Simulation summary

In8RhSc2 in P4/mmm, neutral vacant In site (site 2 of 3), 33 atoms per supercell, pure elements as reference
functional: r²SCAN
formation energy E_f: 0.85 eV

Ir2Cr in P-62m, neutral Ir-on-Cr antisite defect (site 2 of 2), 27-atom supercell, Cr-rich conditions
functional: r2SCAN+rVV10
formation energy E_f: 0.51 eV

Sc4AsSe3 in I4/mmm, P-on-As substitution, on 1 of 4 sublattice sites
functional: PET-MAD-S 1.6 (machine-learned potential)
substitution energy: -0.23 eV

W4VNb5 in P4/mmm
functional: SevenNet-0 (machine-learned potential)
Voigt–Reuss–Hill shear modulus: 35.33 GPa
Young's modulus E in the Hill approximation: 100.9 GPa
C11: 293.9 GPa
C12: 200.9 GPa
C13: 206.2 GPa
C33: 293.6 GPa

NbHf2Sb in P4/mmm, Ta-on-Nb substitution, 12.5% Ta substitution
functional: r²SCAN
unit-cell edge length a: 3.633 angstrom
lattice parameter c: 6.249 angstrom
mean dopant–neighbour distance over the 10 closest atoms: 3.020 angstrom
relative change in mean atomic volume: -0.022 %

(110)-oriented Ni2Zr2GeSb surface in I-42d, 8.4 Å thick film
functional: HISS
remark: doubtful: it includes the strain energy of another functional's geometry
surface energy σ: 1.81 J m-2

BiAuPd2 in Fm-3m, Sb-on-Bi substitution, on 1 of 8 sublattice sites
functional: HSE06
substitution energy: -0.37 eV

(100)-oriented CdCaBaSb2 surface in Cmc21, 9.4 Å thick film
functional: HSE06
ionization potential: 4.01 eV